Crystal  Space group  System  Theory  Remark  Transverse orbital magnetoresistance ratio averaged over three axes for field times mean free path of 100 T nm [%]  Transverse orbital magnetoresistance ratio averaged over three axes for field times mean free path of 1000 T nm [%]  Orbital magnetoresistance with field parallel to current (average of three axes, B times mean free path = 100 T nm) [%]  Orbital magnetoresistance with field parallel to current (average of three axes, B times mean free path = 1000 T nm) [%]
PtCaSi  P2₁3  structure optimized with r2SCAN  r2SCAN + SOC + Boltzmann transport with a constant mean free path  not checked against measurements  1.0  40  0.36  5.7
Sr3Al2Sn2  Immm  r2SCAN structure, axes a < b < c  LAK + Boltzmann transport with a constant mean free path  not checked against measurements  0.69  35  0.29  11
B2 ScIr  Pm-3m  r2SCAN structure  PBEsol + Boltzmann transport with a constant mean free path  not checked against measurements  4.8  100  0.38  2.5
BaIrIn4  Pmma  r2SCAN structure, axes b < c < a  HSE06 + Boltzmann transport with a constant mean free path  not checked against measurements  2.1  61  0.52  9.9
AlLu  Pbcm  r2SCAN-relaxed structure, c < a < b  PBEsol + Boltzmann transport with a constant mean free path  not checked against measurements  4.8  96  2.1  24
Pt₂Ca₂Ge  C2/c  r²SCAN geometry, b < c < a setting  PBEsol + Boltzmann transport with a constant mean free path  not checked against measurements  2.1  56  1.3  33
ZrNiGa  P-62m  r2SCAN structure  HSE06 + Boltzmann transport with a constant mean free path  not checked against measurements  0.53  34  0.32  19
L21 AlNbNi₂  -  structure optimized with r2SCAN  r2SCAN + Boltzmann transport with a constant mean free path  not checked against measurements; the lattice has imaginary phonons at 295 K in one or more functionals  0.63  36  0.27  5.4
RhBi2  P-1  r2SCAN structure, axes a < b < c  LAK + Boltzmann transport with a constant mean free path  not checked against measurements; without dispersion, so weakly bound layers or chains may lie too far apart  6.4  150  3.0  43
6R-CaGe₂  R3̄m  structure optimized with r2SCAN  HSE06 + Boltzmann transport with a constant mean free path  not checked against measurements  2.5  120  0.72  15
OsTiP  P6̄2m  structure optimized with r2SCAN  PBEsol + Boltzmann transport with a constant mean free path  not checked against measurements  2.2  58  1.1  27
Zr₇P₄  C2/m  r²SCAN geometry, b < c < a setting  HSE06 + Boltzmann transport with a constant mean free path  not checked against measurements  3.7  91  1.9  31
Pd₇P₃  R3̄  structure optimized with r2SCAN  PBEsol + Boltzmann transport with a constant mean free path  not checked against measurements  3.1  66  2.0  33
Mg  I4/mmm  structure optimized with r2SCAN  LAK + Boltzmann transport with a constant mean free path  not checked against measurements; in the main functional it relaxed into a higher symmetry; the lattice has imaginary phonons at 295 K in one or more functionals  0.91  28  0.53  17
Chevrel-type Mo₆CdSe₈  -  structure optimized with r2SCAN  LAK + Boltzmann transport with a constant mean free path  not checked against measurements  2.0  57  1.1  24
TlPt₅As  P4/mmm  structure optimized with r2SCAN  HSE06 + Boltzmann transport with a constant mean free path  not checked against measurements  1.2  44  0.30  11